Within r2SCAN+rVV10, KRb3Cs4H8 (space group No. 166) is found to have a distance to the next valence band of 0.05 eV. Within r2SCAN+rVV10, Cd(N2H5)2(SO4)2 (space group P-1) is found to have a distance to the next valence band of 0.16 eV.